Calculated properties

[HSE06 on r²SCAN geometries] glassy Ga2O3, O atom (bonded to 4 Ga; 2.47 Å from the defect) at an O vacancy holding one H (charge -1; as H on metal; the missing O was bonded to 3 Ga; nearest metals Ga at 1.3 Å, Ga at 1.6 Å, Ga at 2.6 Å, Ga at 3.5 Å and Ga at 3.5 Å) (remark: such values missed their lab check; a learned potential made the glass; metals trap two of the electrons, and in HSE06 such forms are almost never as stable as charge +1): C_Q (e²qQ/h) of ¹⁷O = -1.82 MHz
[DFT (r2SCAN)] amorphous indium zinc oxide with an atomic In:Zn ratio of 1:1, O atom (bonded to 1 In and 3 Zn at 1.91 to 2.18 Å), pristine, quenched model 3 (remark: such values missed their lab check; a learned potential made the glass): C_Q (e²qQ/h) of ¹⁷O = 1.92 MHz, electric field gradient asymmetry parameter = 0.48
[DFT (r2SCAN)] amorphous phase of In-Ga-Zn-O with 1:2:1 cation stoichiometry, O atom (bonded to 1 In and 2 Ga; 3.38 Å from the defect) at interstitial H (charge +1; as a hydroxyl; nearest metals In at 2.5 Å, Ga at 2.5 Å, In at 2.6 Å, Ga at 3.0 Å and Ga at 3.0 Å) (remark: such values missed their lab check; a learned potential made the glass; includes a lasting rearrangement of the glass): C_Q (e²qQ/h) of ¹⁷O = 6.51 MHz, electric field gradient asymmetry parameter = 0.55
[LAK on r²SCAN geometries] low-density amorphous InGaZnO4 (5.53 g/cm³), O atom (bonded to 2 In, 1 Ga and 1 Zn; 3.31 Å from the defect) at an O vacancy (charge +2; the missing O was bonded to 1 In, 1 Ga and 2 Zn; nearest metals Ga at 2.4 Å, In at 2.5 Å, Zn at 2.5 Å, Zn at 2.8 Å and Ga at 3.2 Å) (remark: such values missed their lab check; a learned potential made the glass): C_Q (e²qQ/h) of ¹⁷O = 2.64 MHz
[HSE06 on r²SCAN geometries] amorphous phase of In-Ga-Zn-O with 2:1:3 cation stoichiometry, O atom (bonded to 2 In and 1 Ga; 1.78 Å from the defect) at interstitial H (charge +1; as a hydroxyl; nearest metals Ga at 2.4 Å, In at 2.6 Å, In at 2.7 Å, In at 2.8 Å and In at 3.1 Å) (remark: such values missed their lab check; a learned potential made the glass): C_Q (e²qQ/h) of ¹⁷O = 4.08 MHz
[LAK on r²SCAN geometries] amorphous phase of In-Ga-Zn-O with 2:1:2 cation stoichiometry, O atom (bonded to 2 In and 1 Zn; 3.53 Å from the defect) at interstitial H (charge +1; as a hydroxyl; nearest metals In at 2.6 Å, Zn at 2.7 Å, In at 2.7 Å, In at 2.7 Å and In at 2.8 Å) (remark: such values missed their lab check; a learned potential made the glass): C_Q (e²qQ/h) of ¹⁷O = 4.55 MHz
[DFT (r2SCAN)] amorphous In-Ga-Zn oxide (In:Ga:Zn = 2:1:1), O atom (of a hydroxyl; neighbours Zn at 2.06 Å (which has 4 O), In at 2.23 Å (5 O), In at 2.42 Å (6 O); H at 0.978 Å; 0.98 Å from the defect) at interstitial H (charge +1; as a hydroxyl; nearest metals Zn at 2.5 Å, In at 2.7 Å, In at 2.8 Å, In at 3.2 Å and In at 3.2 Å) (remark: such values missed their lab check; a learned potential made the glass): C_Q (e²qQ/h) of ¹⁷O = -5.68 MHz, electric field gradient asymmetry parameter = 0.16
[DFT (r2SCAN)] amorphous phase of In-Ga-Zn-O with 1:1:2 cation stoichiometry, O atom (bonded to 2 Ga and 1 Zn at 1.83 to 1.93 Å), pristine, quenched model 5 (remark: such values missed their lab check; a learned potential made the glass): C_Q (e²qQ/h) of ¹⁷O = 4.73 MHz, electric field gradient asymmetry parameter = 0.39
[DFT (r2SCAN)] amorphous phase of In-Ga-Zn-O with 1:4:1 cation stoichiometry, O atom (bonded to 2 Ga and 1 Zn; 2.91 Å from the defect) at an O vacancy holding one H (charge -1; as H on metal; the missing O was bonded to 1 In and 2 Ga; nearest metals Ga at 1.7 Å, In at 1.8 Å, Ga at 2.3 Å, Ga at 3.2 Å and Ga at 3.3 Å) (remark: such values missed their lab check; a learned potential made the glass; metals trap two of the electrons, and in HSE06 such forms are almost never as stable as charge +1; the sign means little, as η is near 1): C_Q (e²qQ/h) of ¹⁷O = -4.96 MHz, electric field gradient asymmetry parameter = 0.96
[DFT (r2SCAN)] amorphous In-Ga-Zn oxide (In:Ga:Zn = 3:1:1), O atom (bonded to 1 In and 2 Ga; 3.90 Å from the defect) at an O vacancy (charge 0; the missing O was bonded to 2 In and 1 Zn; nearest metals In at 1.7 Å, Zn at 1.8 Å, In at 1.9 Å, In at 3.3 Å and Zn at 3.3 Å) (remark: such values missed their lab check; a learned potential made the glass; it may ionize in a larger cell; includes a lasting rearrangement of the glass): C_Q (e²qQ/h) of ¹⁷O = 3.38 MHz, electric field gradient asymmetry parameter = 0.18
[HSE06 on r²SCAN geometries] amorphous indium gallium oxide with an atomic In:Ga ratio of 2:1, O atom (bonded to 1 In and 3 Ga; 3.50 Å from the defect) at interstitial H (charge -1; as a hydroxyl; nearest metals Ga at 2.4 Å, In at 2.6 Å, In at 2.6 Å, Ga at 2.8 Å and In at 2.9 Å) (remark: such values missed their lab check; a learned potential made the glass; metals trap two of the electrons, and in HSE06 such forms are almost never as stable as charge +1; the sign means little, as η is near 1): C_Q (e²qQ/h) of ¹⁷O = -1.94 MHz
[HSE06 on r²SCAN geometries] amorphous phase of In-Ga-Zn-O with 2:2:1 cation stoichiometry, O atom (bonded to 1 In, 1 Ga and 1 Zn; 2.03 Å from the defect) at interstitial H (charge -1; as a hydroxyl; nearest metals Zn at 2.5 Å, In at 2.7 Å, Zn at 2.7 Å, In at 3.0 Å and Ga at 3.1 Å) (remark: such values missed their lab check; a learned potential made the glass; metals trap two of the electrons, and in HSE06 such forms are almost never as stable as charge +1): C_Q (e²qQ/h) of ¹⁷O = 4.52 MHz
[r²SCAN with semicore states] amorphous gallium zinc oxide with an atomic Ga:Zn ratio of 1:2, O atom (bonded to 2 Ga and 1 Zn at 1.83 to 1.97 Å), pristine, quenched model 2 (remark: such values missed their lab check; a learned potential made the glass): C_Q (e²qQ/h) of ¹⁷O = 3.96 MHz
[HSE06 on r²SCAN geometries] amorphous In-Ga-Zn oxide (In:Ga:Zn = 5:1:3), O atom (bonded to 2 In and 1 Zn; to 2 In and 2 Zn without the defect; 3.71 Å from the defect) at interstitial H (charge -1; as a hydroxyl; nearest metals In at 2.5 Å, In at 2.6 Å, In at 2.6 Å, In at 2.7 Å and Zn at 3.4 Å) (remark: such values missed their lab check; a learned potential made the glass; it may ionize in a larger cell; metals trap two of the electrons, and in HSE06 such forms are almost never as stable as charge +1; includes a lasting rearrangement of the glass): C_Q (e²qQ/h) of ¹⁷O = 3.87 MHz
[LAK on r²SCAN geometries] amorphous phase of In-Ga-Zn-O with 1:3:6 cation stoichiometry, O atom (bonded to 1 Ga and 3 Zn at 1.87 to 2.00 Å), pristine, quenched model 3 (remark: such values missed their lab check; a learned potential made the glass): C_Q (e²qQ/h) of ¹⁷O = 1.26 MHz
[HSE06 on r²SCAN geometries] amorphous In-Ga-Zn oxide (In:Ga:Zn = 4:2:3), O atom (bonded to 2 In and 1 Ga; 2.63 Å from the defect) at an O vacancy (charge 0; the missing O was bonded to 1 In, 1 Ga and 1 Zn; nearest metals Ga at 1.5 Å, Zn at 1.6 Å, In at 2.1 Å, In at 3.2 Å and In at 3.4 Å) (remark: such values missed their lab check; a learned potential made the glass): C_Q (e²qQ/h) of ¹⁷O = 5.83 MHz
[LAK on r²SCAN geometries] amorphous indium zinc oxide with an atomic In:Zn ratio of 1:3, O atom (bonded to 1 In and 3 Zn; 3.25 Å from the defect) at interstitial H (charge +1; as a hydroxyl; nearest metals Zn at 2.2 Å, Zn at 2.3 Å, In at 2.7 Å, In at 2.8 Å and Zn at 2.9 Å) (remark: such values missed their lab check; a learned potential made the glass): C_Q (e²qQ/h) of ¹⁷O = -1.19 MHz
[HSE06 on r²SCAN geometries] amorphous phase of In-Ga-Zn-O with 3:1:2 cation stoichiometry, O atom (bonded to 4 In; to 4 In and 1 Zn without the defect; 3.76 Å from the defect) at an O vacancy (charge +2; the missing O was bonded to 3 In and 1 Ga; nearest metals Ga at 2.2 Å, In at 2.3 Å, In at 2.4 Å, In at 2.5 Å and Zn at 3.2 Å) (remark: such values missed their lab check; a learned potential made the glass): C_Q (e²qQ/h) of ¹⁷O = 1.63 MHz
[LAK on r²SCAN geometries] amorphous phase of In-Ga-Zn-O with 1:3:2 cation stoichiometry, O atom (bonded to 1 In and 2 Ga; 3.19 Å from the defect) at interstitial H (charge -1; as a hydroxyl; nearest metals Zn at 2.6 Å, In at 2.6 Å, In at 2.7 Å, Ga at 3.0 Å and Ga at 3.1 Å) (remark: such values missed their lab check; a learned potential made the glass; metals trap two of the electrons, and in HSE06 such forms are almost never as stable as charge +1; the sign means little, as η is near 1): C_Q (e²qQ/h) of ¹⁷O = 2.59 MHz
[DFT (r2SCAN)] amorphous In-Ga oxide (In:Ga = 3:1), O atom (bonded to 2 In and 1 Ga; to 3 In and 1 Ga without the defect; 2.38 Å from the defect) at interstitial H (charge -1; as a hydroxyl; nearest metals Ga at 2.4 Å, Ga at 2.5 Å, In at 2.7 Å, Ga at 2.8 Å and In at 3.0 Å) (remark: such values missed their lab check; a learned potential made the glass; it may ionize in a larger cell; metals trap two of the electrons, and in HSE06 such forms are almost never as stable as charge +1; includes a lasting rearrangement of the glass; the sign means little, as η is near 1): C_Q (e²qQ/h) of ¹⁷O = 2.86 MHz, electric field gradient asymmetry parameter = 0.97
[DFT (r2SCAN)] amorphous indium zinc oxide with an atomic In:Zn ratio of 5:1, O atom (bonded to 4 In; 3.27 Å from the defect) at interstitial H (charge -1; as a hydroxyl; nearest metals In at 2.7 Å, In at 2.8 Å, In at 2.8 Å, In at 2.8 Å and In at 2.9 Å) (remark: such values missed their lab check; a learned potential made the glass; metals trap two of the electrons, and in HSE06 such forms are almost never as stable as charge +1; includes a lasting rearrangement of the glass): C_Q (e²qQ/h) of ¹⁷O = 2.06 MHz, electric field gradient asymmetry parameter = 0.68
[DFT (r2SCAN)] amorphous phase of In-Ga-Zn-O with 3:2:1 cation stoichiometry, O atom (bonded to 1 In, 1 Ga and 1 Zn; 2.55 Å from the defect) at an O vacancy holding two H (charge 0; as two H on metals; the missing O was bonded to 2 In and 1 Zn; nearest metals In at 2.0 Å, Zn at 2.3 Å, In at 2.4 Å, Ga at 2.8 Å and Ga at 3.4 Å) (remark: such values missed their lab check; a learned potential made the glass): C_Q (e²qQ/h) of ¹⁷O = 5.52 MHz, electric field gradient asymmetry parameter = 0.07
[LAK on r²SCAN geometries] amorphous gallium zinc oxide with an atomic Ga:Zn ratio of 5:1, O atom (bonded to 3 Ga; 3.17 Å from the defect) at an O vacancy holding one H (charge -1; as H on metal; the missing O was bonded to 2 Ga and 2 Zn; nearest metals Ga at 1.4 Å, Ga at 1.7 Å, Ga at 2.1 Å, Ga at 3.0 Å and Ga at 3.6 Å) (remark: such values missed their lab check; a learned potential made the glass; metals trap two of the electrons, and in HSE06 such forms are almost never as stable as charge +1): C_Q (e²qQ/h) of ¹⁷O = 5.34 MHz
[LAK on r²SCAN geometries] amorphous In-Ga-Zn oxide (In:Ga:Zn = 5:1:6), O atom (bonded to 2 In and 2 Zn; 2.74 Å from the defect) at interstitial H (charge -1; as a hydroxyl; nearest metals Zn at 2.5 Å, In at 2.6 Å, In at 2.6 Å, Ga at 2.7 Å and Zn at 2.9 Å) (remark: such values missed their lab check; a learned potential made the glass; it may ionize in a larger cell; metals trap two of the electrons, and in HSE06 such forms are almost never as stable as charge +1): C_Q (e²qQ/h) of ¹⁷O = 2.98 MHz